According to BEEF-vdW, Fe substituting for Co (next to 9 Co and 3 Cu) in Co3Ni3Cu in R3m (8.33% Fe) has an electronic DOS in a window of about ±0.4 eV centered on the Fermi energy of 1.074 states/eV per atom, a spin polarization near the Fermi level of -61.56 %, a total magnetization of the cell of 26.49 μB and a maximum atom-resolved spin moment of 2.490 μB.

At the r2SCAN+rVV10 level, Feᵢ⁰ in FeOsBaO₆ in P312, trigonal (27-atom cell) shows an electronic DOS in a window of about ±0.4 eV centered on the Fermi energy of 0.362 states/eV per atom, a spin polarization near the Fermi level of -40.01 %, a total magnetization of the cell of 15.9 μB and a maximum atom-resolved spin moment of 3.817 μB.